DFT results

r2SCAN gives a Zn atom (bonded to 4 O; 3.40 Å from the defect) at an O vacancy holding one H (charge +1; as H on metal; the missing O was bonded to 2 In and 1 Ga; nearest metals Ga at 1.8 Å, In at 2.3 Å, In at 2.4 Å, Ga at 3.3 Å and Zn at 3.4 Å) in a-InGaZnO$_4$ at a low density of 4.75 g/cm³ (remark: such values missed their lab check; a learned potential made the glass) a ⁶⁷Zn NQCC (C_Q) of 43.5 MHz and an asymmetry parameter η of the electric field gradient tensor of 0.43.